Simulation summary

We ran r2SCAN+rVV10 on the reaction S-S + CH3OH → S-OCH3 + H-S of one molecule with one S-S bond in amorphous GeS2 (at one 2.06 Å bond picked for a low transition state, with the attacked S bonded to 1 S and 1 Ge, and the leaving S to 1 S and 1 Ge at an angle of 93° to the bond, at the transition state) (remark: a learned potential made the glass; other bonds change too; the highest of 2 saddles; a higher saddle may lie on the way) and found that its partial charge of the attacked sulfur from Bader analysis is -0.25 e, its Bader charge of the leaving sulfur is -0.69 e, its q_Bader(O of the molecule) is -1.14 e and its Bader charge q(H) of the transferred atom is 0.42 e.